Simulation summary

1. NaCd2InS4 [Pmm2]: PBEsol photon energy at which the absorption coefficient reaches 10 μm⁻¹ 2.470 eV, reflectance R at λ = 589 nm 21.94 %, refractive index at 589 nm 2.720, k at 589 nm 0.314, refractive index at 193 nm 2.028, k at 193 nm 1.661
2. C6H4N2O4 [No. 14]: HSE06+D3(BJ) photon energy at which the absorption coefficient reaches 10 μm⁻¹ 3.430 eV, reflectance R at λ = 589 nm 11.42 %, refractive index at 589 nm 2.021, k at 589 nm 0.000, refractive index at 193 nm 1.212, k at 193 nm 0.784
3. CsInBiH [No. 156], -2% (0001) biaxial strain: sX-LDA photon energy at which the absorption coefficient reaches 10 μm⁻¹ 1.815 eV, reflectance R at λ = 589 nm 30.50 %, refractive index at 589 nm 3.347, k at 589 nm 0.608, refractive index at 193 nm 0.759, k at 193 nm 1.606
4. HfZr2S3Se3 [No. 146]: r²SCAN+D3(BJ) photon energy at which the absorption coefficient reaches 10 μm⁻¹ 1.837 eV, reflectance R at λ = 589 nm 44.08 %, refractive index at 589 nm 4.400, k at 589 nm 1.521, refractive index at 193 nm 2.010, k at 193 nm 2.110
5. Pb2H3Cl [No. 164]: r2SCAN photon energy at which the absorption coefficient reaches 10 μm⁻¹ 2.199 eV, reflectance R at λ = 589 nm 36.80 %, refractive index at 589 nm 4.079, k at 589 nm 0.132, refractive index at 193 nm 1.216, k at 193 nm 2.212
6. Zn3Al2S5Se [No. 146], +2% (0001) biaxial strain: HSE06 photon energy at which the absorption coefficient reaches 10 μm⁻¹ 4.518 eV, reflectance R at λ = 589 nm 15.04 %, refractive index at 589 nm 2.267, k at 589 nm 0.000, refractive index at 193 nm 2.910, k at 193 nm 1.511
7. NaGaTe2 [No. 115], -0.5% (001) biaxial strain: HSE06 photon energy at which the absorption coefficient reaches 10 μm⁻¹ 3.047 eV, reflectance R at λ = 589 nm 20.45 %, refractive index at 589 nm 2.639, k at 589 nm 0.165, refractive index at 193 nm 2.137, k at 193 nm 1.957
8. PbGe3Te4 [No. 160]: PBEsol0 photon energy at which the absorption coefficient reaches 10 μm⁻¹ 1.902 eV, reflectance R at λ = 589 nm 50.94 %, refractive index at 589 nm 5.749, k at 589 nm 1.151, refractive index at 193 nm 1.131, k at 193 nm 2.398
9. Li2AgF3 [No. 164], under 6 GPa: r²SCANh photon energy at which the absorption coefficient reaches 10 μm⁻¹ 5.348 eV, reflectance R at λ = 589 nm 6.376 %, refractive index at 589 nm 1.676, k at 589 nm 0.000, refractive index at 193 nm 1.818, k at 193 nm 0.621
10. Mg2HgZnS4 [Cm]: PBEsol photon energy at which the absorption coefficient reaches 10 μm⁻¹ 2.657 eV, reflectance R at λ = 589 nm 21.75 %, refractive index at 589 nm 2.716, k at 589 nm 0.275, refractive index at 193 nm 2.165, k at 193 nm 1.642
11. Mg2Zn2SSe2Te [Amm2]: r2SCAN photon energy at which the absorption coefficient reaches 10 μm⁻¹ 3.475 eV, reflectance R at λ = 589 nm 18.75 %, refractive index at 589 nm 2.526, k at 589 nm 0.046, refractive index at 193 nm 2.089, k at 193 nm 1.921
12. ZrTiPd2Si2 [R3m], +1.6% biaxial strain in the (11-20) plane: PBEsol photon energy at which the absorption coefficient reaches 10 μm⁻¹ 1.472 eV, reflectance R at λ = 589 nm 59.53 %, refractive index at 589 nm 5.164, k at 589 nm 3.612, refractive index at 193 nm 1.291, k at 193 nm 2.669